Simulation summary

According to DFT-r2SCAN, Ba3Ti3O6(BO3)2 (P31m) has a highest zone-centre vibrational wavenumber excluding the longitudinal-optical (LO) shift of 1326 cm-1, a Raman scattering efficiency of the strongest peak in the 120–400 cm⁻¹ range of 328.6 10⁻⁹ per cm and steradian, an area of the dominant Raman band in the 120–400 cm⁻¹ window normalised to the whole-spectrum area of 11 % and a total Raman scattering efficiency in the 120–400 cm⁻¹ range (excluding LO modes) of 1997.0 10⁻⁹ per cm and steradian.